Computed values

Formula & Space group & Theory & Result & observed \\
\hline
gamma-barium aluminum pentafluoride & P2₁ & r²SCAN+rVV10 & mass density 4.69 g/cm^3; E_compound − E_competing phases 9 meV atom⁻¹; cohesive energy per atom 5.58 eV per atom & BaAlF5 (α, orthorhombic, P212121): density 4.53 g/cm³ (powder) \\
Mg₃ZnO₄ & Pm-3m & r2SCAN meta-GGA & mass density 4.48 g/cm^3; E_compound − E_competing phases 23 meV atom⁻¹; cohesive energy per atom 4.86 eV per atom & - \\
gamma-trizinc diphosphate & - & r2SCAN meta-GGA & mass density 4.02 g/cm^3; E_compound − E_competing phases -17 meV atom⁻¹; cohesive energy per atom 4.71 eV per atom & Zn3(PO4)2 (monoclinic, C2/c): density 3.83 g/cm³ \\
MoAlGe & Fdd2 & r2SCAN meta-GGA & mass density 7.25 g/cm^3; E_compound − E_competing phases 9 meV atom⁻¹; cohesive energy per atom 4.62 eV per atom; Fermi-level density of states 0.58 per eV per atom & - \\
Mo3B2 & P4/mbm & r2SCAN meta-GGA & mass density 9.05 g/cm^3; E_compound − E_competing phases 21 meV atom⁻¹; cohesive energy per atom 6.25 eV per atom; Fermi-level density of states 0.47 per eV per atom & density 9.07 g/cm³ (tetragonal, theoretical density from lattice) \\
Ni₂Sb₃Te & Pm & r²SCAN+rVV10 & mass density 7.91 g/cm^3; E_compound − E_competing phases 11 meV atom⁻¹; cohesive energy per atom 3.64 eV per atom; Fermi-level density of states 0.42 per eV per atom & - \\
MgCo₂ & Fd-3m & r2SCAN meta-GGA & mass density 5.94 g/cm^3; E_compound − E_competing phases 24 meV atom⁻¹; cohesive energy per atom 3.70 eV per atom; Fermi-level density of states 0.67 per eV per atom & - \\
TlPb & P4/mmm & r2SCAN meta-GGA & mass density 11.18 g/cm^3; E_compound − E_competing phases 22 meV atom⁻¹; cohesive energy per atom 2.45 eV per atom; Fermi-level density of states 0.52 per eV per atom & - \\
Ac6P5 & C2/m & r2SCAN meta-GGA & mass density 6.83 g/cm^3; E_compound − E_competing phases 15 meV atom⁻¹; cohesive energy per atom 5.05 eV per atom; Fermi-level density of states 0.47 per eV per atom & - \\
MgRuO₄ & P2₁/c & r2SCAN meta-GGA & mass density 4.90 g/cm^3; E_compound − E_competing phases 67 meV atom⁻¹; cohesive energy per atom 4.81 eV per atom; Fermi-level density of states 0.12 per eV per atom & - \\
Sc₂In₄O₉ & P-3c1 & r2SCAN meta-GGA & mass density 6.18 g/cm^3; E_compound − E_competing phases 41 meV atom⁻¹; cohesive energy per atom 5.36 eV per atom & - \\
Ni₄Cu₃Si & I4/mmm & r2SCAN meta-GGA & mass density 8.72 g/cm^3; E_compound − E_competing phases 53 meV atom⁻¹; cohesive energy per atom 4.54 eV per atom; Fermi-level density of states 0.39 per eV per atom & - \\
IrTe₂ (iridium ditelluride) & C2/m & r2SCAN meta-GGA & mass density 10.21 g/cm^3; E_compound − E_competing phases -58 meV atom⁻¹; cohesive energy per atom 4.23 eV per atom; Fermi-level density of states 0.17 per eV per atom & IrTe2 (P-3m1): density 10.3 g/cm³ (X-ray density) \\
Ca₃Au₂Ge₃ & Cmcm & r2SCAN meta-GGA & mass density 6.88 g/cm^3; E_compound − E_competing phases 30 meV atom⁻¹; cohesive energy per atom 3.84 eV per atom; Fermi-level density of states 0.34 per eV per atom & - \\
In2GaAs3 & I-4m2 & r²SCAN+rVV10 & mass density 5.54 g/cm^3; E_compound − E_competing phases 21 meV atom⁻¹; cohesive energy per atom 3.28 eV per atom & - \\
CuGa₂Te₄ & I-42m & r²SCAN+rVV10 & mass density 5.89 g/cm^3; E_compound − E_competing phases 39 meV atom⁻¹; cohesive energy per atom 3.17 eV per atom; Fermi-level density of states 0.48 per eV per atom & - \\
Li₂Ni₂GaAlO₆ & C2 & r²SCAN+U & mass density 5.19 g/cm^3; E_compound − E_competing phases 27 meV atom⁻¹ & - \\
TlTeSe₂ & P-1 & HSE06+D3 & mass density 7.16 g/cm^3; E_compound − E_competing phases 63 meV atom⁻¹ & - \\
SmGd₃Al₄O₁₂ & Pm & r2SCAN meta-GGA & mass density 7.37 g/cm^3; E_compound − E_competing phases 1 meV atom⁻¹ & - \\
Ni₅GeO₄(BO₃)₂ & Pnma & r²SCAN+U & mass density 5.46 g/cm^3; E_compound − E_competing phases -25 meV atom⁻¹ & - \\
cubic SrSnO3 & Pm-3m & r2SCAN meta-GGA & mass density 6.30 g/cm^3; E_compound − E_competing phases 36 meV atom⁻¹; cohesive energy per atom 5.13 eV per atom & SrSnO3 (perovskite, Pnma): density 6.434 g/cm³ (from unit-cell volume) \\
ScFeCo₂ & Fm-3m & r2SCAN meta-GGA & mass density 6.84 g/cm^3; E_compound − E_competing phases 72 meV atom⁻¹; cohesive energy per atom 4.73 eV per atom; Fermi-level density of states 0.26 per eV per atom & - \\
half-Heusler HoPtBi & - & r2SCAN meta-GGA & mass density 12.75 g/cm^3; E_compound − E_competing phases -186 meV atom⁻¹; Fermi-level density of states 0.02 per eV per atom & - \\
Ni₂IO₆ & Pnnm & r²SCAN+U & mass density 5.78 g/cm^3; E_compound − E_competing phases 8 meV atom⁻¹; Fermi-level density of states 0.23 per eV per atom & - \\